Calculated properties

| Compound | Space group | Theory | Remark | Result |
|---|---|---|---|---|
| Ti2MnNiSi2 | Pmn21 | r2SCAN+rVV10 | - | incompressibility 161 GPa |
| SrSc2O2 | I4/mmm | r2SCAN | - | formation enthalpy -2.50 eV/atom |
| Hf3N5Sc | P-1, No. 2 | r2SCAN+rVV10 | - | formation enthalpy -2.01 eV/atom |
| KN12NbSr5Ti4V | P4mm, No. 99 | r2SCAN | - | cell volume per atom 14.7 Å3/atom |
| As2LaMn2NdTe2 | P3m1, No. 156 | HSE06 | 4f levels left out | calculated smallest direct gap 1.57 eV; calculated band-gap energy (incl. SOC) 0.67 eV |
| CrO6SrTi | P-1, No. 2 | r2SCAN | - | net magnetic moment μ 0.00 μB/atom |
| Ga2Na4S5 (011) surface | P21/c, No. 14 | r2SCAN | - | surface formation energy 0.37 J/m² |
| CaO3Si perovskite | I4/mcm, No. 140 | HSE06 | - | calculated smallest direct gap 5.98 eV |